compound	symmetry	case	theory	result
tetragonal Al₄Ag₂PtIr	P4mm, tetragonal	uniaxially strained by -1.5% along [100]	r2SCAN+SOC	average DOS within approximately ±0.2 eV of the Fermi level 0.268 states/eV per atom; E_strain 1.696 meV per atom; uniaxial normal stress (compression negative) -2.301 GPa
tetragonal Zn₂CoY₃	P4/mmm, tetragonal	3 GPa	AM05	magnetic moment 0.05 μ_B/atom